Computed values

Crystal; Symmetry; Theory; Result
FeTaO₄; I4₁md; harmonic phonons (r2SCAN+U, with PBEsol+U's Born charges); "softest zone-centre optic mode frequency (r²SCAN+U, negative when imaginary) 92 cm-1; r2SCAN+U wavenumber of the highest optical mode at Γ excluding the non-analytical term 852 cm-1; minimum phonon frequency over cell-doubling q-points calculated with r2SCAN+U (negative values indicate imaginary modes) 45 cm-1; lowest phonon frequency ω_min in r2SCAN+U (negative if imaginary, otherwise set to 0) 0 cm-1; highest r2SCAN+U phonon frequency 852 cm-1; r²SCAN+U mean phonon frequency ⟨ω⟩ 365 cm-1"
Fe₂W₂MoO₁₂; Pbcn; harmonic phonons (r2SCAN+U, with PBEsol+U's Born charges); "softest zone-centre optic mode frequency (r²SCAN+U, negative when imaginary) 22 cm-1; r2SCAN+U wavenumber of the highest optical mode at Γ excluding the non-analytical term 1021 cm-1; minimum phonon frequency over cell-doubling q-points calculated with r2SCAN+U (negative values indicate imaginary modes) 17 cm-1; lowest phonon frequency ω_min in r2SCAN+U (negative if imaginary, otherwise set to 0) 0 cm-1; highest r2SCAN+U phonon frequency 1021 cm-1; r²SCAN+U mean phonon frequency ⟨ω⟩ 384 cm-1"
BaNiO₃; R-3m; r2SCAN+U, harmonic; "softest zone-centre optic mode frequency (r²SCAN+U, negative when imaginary) -102 cm-1; r2SCAN+U wavenumber of the highest optical mode at Γ excluding the non-analytical term 649 cm-1; minimum phonon frequency over cell-doubling q-points calculated with r2SCAN+U (negative values indicate imaginary modes) -102 cm-1; lowest phonon frequency ω_min in r2SCAN+U (negative if imaginary, otherwise set to 0) -102 cm-1; highest r2SCAN+U phonon frequency 653 cm-1"